{"formula": "wurtzite AlN with In on 25% of the cation sites, with the dopants filling adjacent basal planes in turn", "case": "stress-free, Al36In12N48 cell, single domain", "xc": "r2SCAN", "remark": "not checked against measurements", "e33 piezoelectric coefficient [C/m2]": 1.12, "e31 piezoelectric coefficient [C/m2]": -0.49, "e15 piezoelectric coefficient [C/m2]": -0.41, "e31,f piezoelectric coefficient of a substrate-clamped film [C/m2]": -0.80}
{"formula": "Pca2₁ ZrO2 with Si on 6.25% and Ce on 6.25% of the cation sites", "case": "mechanically free, single Zr28Si2Ce2O64 SQS, monodomain, long axis as 1, polarization as 3, sign of P taken from the fluorite reference", "xc": "r2SCAN+rVV10", "remark": "not checked against measurements", "e33 piezoelectric coefficient [C/m2]": -2.09, "e31 piezoelectric coefficient [C/m2]": -2.06, "e32 piezoelectric coefficient [C/m2]": -2.24, "e15 piezoelectric coefficient [C/m2]": -0.33, "e24 piezoelectric coefficient [C/m2]": 1.00}
{"formula": "wurtzite-structure GaN with 33.3% of its cation sites occupied by In", "case": "σ = 0, monodomain, single SQS configuration, Ga32In16N48", "xc": "LDA", "remark": "not checked against measurements", "e33 piezoelectric coefficient [C/m2]": 0.98, "e31 piezoelectric coefficient [C/m2]": -0.53, "e15 piezoelectric coefficient [C/m2]": -0.37, "e31,f piezoelectric coefficient of a substrate-clamped film [C/m2]": -0.83}
{"formula": "AlN (wurtzite), Zn content 16.7% and Zr content 16.7% of cation sites", "case": "σ = 0, monodomain, single SQS configuration, Al32Zn8Zr8N48", "xc": "LDA", "remark": "not checked against measurements", "e33 piezoelectric coefficient [C/m2]": 2.32, "e31 piezoelectric coefficient [C/m2]": -0.76, "e15 piezoelectric coefficient [C/m2]": -0.36, "e31,f piezoelectric coefficient of a substrate-clamped film [C/m2]": -1.96}